ωB97M-V//ωB97X-D3(BJ) run on the gas-phase dissociation c-C5F8⁻ → C5F7 (SMILES F[C]1C(F)=C(F)C(F)(F)C1(F)F) + F⁻, parent molecule: octafluorocyclopentene (remark: not checked against measurements) finished: E_diss at 0 K = 2.06 eV
ωB97M-V//ωB97X-D3(BJ) run on removal of one neutral iodine atom from AsO2I⁺ in vacuum to leave AsO2⁺ (remark: not checked against measurements) finished: E_diss at 0 K = 1.05 eV
ωB97M-V//ωB97X-D3(BJ) run on gas-phase dissociation SnMe2F2⁺ → SnMeF2 + CH3⁺ (remark: not checked against measurements) finished: E_diss at 0 K = 2.53 eV
ωB97M-V//ωB97X-D3(BJ) run on gas-phase reaction TiHCl2⁻ → TiHCl⁻ + Cl (remark: not checked against measurements; a ground state's spin is unsure) finished: E_diss at 0 K = 5.56 eV
ωB97M-V//ωB97X-D3(BJ) run on gas-phase dissociation InCl(NMe3)⁺ → InCl + NMe3⁺ (remark: not checked against measurements) finished: E_diss at 0 K = 0.53 eV
ωB97M-V//ωB97X-D3(BJ) run on gas-phase dissociation GeMe2Cl⁻ → GeMeCl + CH3⁻ (remark: not checked against measurements) finished: E_diss at 0 K = 3.66 eV
ωB97M-V//ωB97X-D3(BJ) run on IrHF⁻(g) → IrF(g) + H⁻(g) (remark: not checked against measurements; includes a large, rough spin-orbit shift) finished: E_diss at 0 K = 4.65 eV
ωB97M-V//ωB97X-D3(BJ) run on the gas-phase dissociation MoO2(NEt2)⁻ → MoO2⁻ + NEt2 (remark: not checked against measurements) finished: E_diss at 0 K = 3.37 eV
ωB97M-V//ωB97X-D3(BJ) run on the gas-phase dissociation RuF2(CO)4⁺ → RuF2(CO)3 + CO⁺ (remark: not checked against measurements) finished: E_diss at 0 K = 6.06 eV
ωB97M-V//ωB97X-D3(BJ) run on gas-phase dissociation BMe(NH2)2⁺ → BMe(NH2) + NH2⁺ (remark: not checked against measurements) finished: E_diss at 0 K = 7.52 eV
ωB97M-V//ωB97X-D3(BJ) run on gas-phase reaction GeClBr3⁻ → GeClBr2⁻ + Br (remark: not checked against measurements) finished: E_diss at 0 K = 1.37 eV
ωB97M-V//ωB97X-D3(BJ) run on the gas-phase dissociation BH3(thf)⁺ → BH2(thf) + H⁺, thf: tetrahydrofuran (remark: not checked against measurements) finished: E_diss at 0 K = 9.26 eV